First-principles data

- scandium niobate [I4₁/a, #88], wavelength: 193: HSE06 refractive index n at 193 nm from the HSE06 band structure 2.32, HSE06 birefringence at 193 nm 0.208